Within hybrid DFT (HSE06), the (010) face of MnGa2O4 (manganese gallium oxide) in C2/m, #12 (6.0 Å slab) (remark: not the ground state) is found to have a valence band maximum below the vacuum level of 5.81 eV. The (100) face of Cd2OSe in Cmc21, #36 (7.5 Å slab) was studied in hybrid DFT (HSE06), where its valence band maximum below the vacuum level equals 6.44 eV. The (001) surface of Ca2CdO3 in Immm (5.0 Å film) was studied in hybrid DFT (HSE06), where its valence band maximum below the vacuum level equals 3.55 eV. A 2D form of ZrS2I2 was studied in mTASK, where its valence band maximum below the vacuum level equals 6.46 eV. A 2D form of H2Cd2O3 in P-3m1, #164 (2-layer stack) was studied in HSE06+D3, where its valence band maximum below the vacuum level equals 4.64 eV. Within vdW-DF-cx, the (11-20) face of LiMgH3 (lithium magnesium hydride) in R-3, #148 (7.4 Å slab) is found to have a valence band maximum below the vacuum level of 5.26 eV. The (11-20) face of KCdSbCl6 in P312, #149 (10.3 Å slab) was studied in hybrid DFT (HSE06), where its valence band maximum below the vacuum level equals 7.60 eV. A 2D form of Sb2SeTe2 in P2/m, #10 (layer number N = 1) was studied in r2SCAN+D3(BJ), where its valence band maximum below the vacuum level equals 5.24 eV. Within TASK, a sheet of CuC4N2H4Cl2 is found to have a valence band maximum below the vacuum level of 5.78 eV. Within HSEsol, the (11-20) face of CaZrO3 (calcium zirconium oxide) in R3c, #161 (11.3 Å slab) is found to have a valence band maximum below the vacuum level of 6.95 eV. A 2D form of Pt3S2Te2Se2 was studied in DFT (r2SCAN), where its valence band maximum below the vacuum level equals 5.34 eV. The (10-10) face of 2H-CuAlO2 in P63/mmc, #194 (7.4 Å slab) was studied in DFT (r2SCAN), where its valence band maximum below the vacuum level equals 4.77 eV.